Simulation summary

GGA-PBEsol run on PbIr (Pm-3m, #221) (remark: without LO-TO splitting) finished: highest phonon wavenumber at q = 0 (without LO–TO splitting) = 103 cm⁻¹
PET-OMat-S (machine-learned potential) run on Mo3Co5 (R32, #155) finished: Hill shear modulus = 62.02 GPa, E_Hill = 169.8 GPa, elastic modulus C11 = 308.3 GPa, elastic modulus C12 = 141.7 GPa, elastic modulus C13 = 196.2 GPa, elastic modulus C33 = 257.9 GPa